DFT results

ωB97M-V//PBE0-D3(BJ) run on gas-phase reaction Ir(acac)(cod) → Ir(cod) + acac, acac: acetylacetonate, cod: 1,5-cyclooctadiene (remark: not checked against measurements) finished: reaction enthalpy at 298 K = 491.8 kJ mol⁻¹
PBE0-D3(BJ)//ωB97X-D3(BJ) run on TiI4 + SiCl4 → TiClI3 + SiCl3I (gas-phase ligand exchange) (remark: not checked against measurements) finished: enthalpy of reaction at 298 K = 9.0 kJ mol⁻¹
ωB97M(2)//PBE0-D3(BJ) run on gas-phase reaction ZrCp2Cl2 + HF → ZrCp2FCl + HCl (remark: not checked against measurements) finished: reaction enthalpy at 298 K = -6.1 kJ mol⁻¹
PBE0-D3(BJ) run on gas-phase reaction Ta(NEtMe)5 + NH3 → Ta(NH2)(NEtMe)4 + HNEtMe (remark: not checked against measurements) finished: reaction enthalpy at 298 K = -7.8 kJ mol⁻¹, reaction entropy at a temperature of 298 K and a pressure of 1 bar = 55 J/(mol K)